Computed values

With r2SCAN meta-GGA, we obtain for MnNb$_3$N$_4$ (space group Pm$\bar{3}$m) a net magnetic moment of 0.44 μB/atom.
Calculations on RbOH·2H$_2$O (space group Pmm2) with r²SCAN+rVV10 yield a net magnetic moment of 0.00 μB/atom.
Calculations on Li$_2$RhCd (space group F$\bar{4}$3m) with r2SCAN meta-GGA yield a net magnetic moment of 0.00 μB/atom.
Calculations on La$_{10}$Pb$_5$I$_2$ (space group Cm) with r2SCAN meta-GGA yield a net magnetic moment of 0.32 μB/atom.